Within DFT-r2SCAN, a Cu23Ag17(001) slab (space group P1) is found to have a γ_surf of 1.10 J m-2.
Within DFT-r2SCAN, a La2Ni16Ga(11-23) slab (space group R3m) is found to have a γ_surf of 1.85 J m-2.